Computed values

Within r2SCAN, the (0 1 0) orthorhombic AgSbSe surface (Pnma) (slab thickness = 4.3 Å) is found to have a CBM depth below vacuum of 4.62 eV.
A (101) film of MgZr2Au3 (about 12 Å thick ({301} on the underlying tetragonal axes), with Cu for the outermost Au) was studied in HISS, where its electronic density of states near the Fermi level (within about 0.2 eV) equals 0.595 states/eV per atom.
Within PBEsol, the (100) surface of HfPtZn (Cmcm) (4.3 Å film) is found to have an E_surf of 1.98 J/m^2.
tetragonal Ac4Cu4O4Se3S (I4mm) was studied in r2SCAN, where its electron effective mass equals 0.25 mₑ.
monoclinic MnWB4 (P2_1/m) was studied in LDA, where its magnetization M equals 0.00 μ_B/atom.
Co on the Cu site in orthorhombic LaScCu4 (Cmmm) (1 out of 16) was studied in r²SCAN+rVV10 (remark: doubtful: it includes the strain energy of another functional's geometry), where its ΔE_sub equals 0.66 eV.
the (1 1 0) tetragonal RbScO2 surface (I-42d) (slab thickness = 10.5 Å) was studied in SCAN+rVV10, where its CBM depth below vacuum equals 1.34 eV.
Within r²SCAN+SOC, the (3 1 1) L12 PdCu3 surface (slab thickness = 4.4 Å) is found to have a workfunction of 4.70 eV.
Within PBEsol, the (100) surface of CaRhSb2 (P4/nmm) (6.5 Å film) is found to have a workfunction of 4.07 eV.
LaY2AlC (P2/m) was studied in r²SCAN+SOC, where its electronic density of states near the Fermi level (within about 0.4 eV) equals 0.458 states/eV per atom.
the (10-10) rhombohedral RuCuZn2 surface (R-3m) (slab thickness = 7.7 Å) was studied in PBEsol, where its workfunction equals 4.50 eV.
Within HSE06, Zn substituting for Cu in BaCuPS4 (I-4) (1 in 4) is found to have a calculated largest spacing between adjacent energy levels near the Fermi level of 3.035 eV and a calculated gap between the highest occupied and lowest unoccupied levels of 0.000 eV.